{"formula": "ThAsS", "sg": "P4/nmm", "case": "neutral vacant S site, 24-atom supercell, referenced to the pure elements", "xc": "PET-MAD-S 1.6 (machine-learned potential)", "E_form [eV]": 5.92}